Crystal  Space group  Method  Shear elastic modulus [GPa]  Young's modulus (Y) [GPa]
ZnIn22SnO32  P-42m  r2SCAN+rVV10  36  100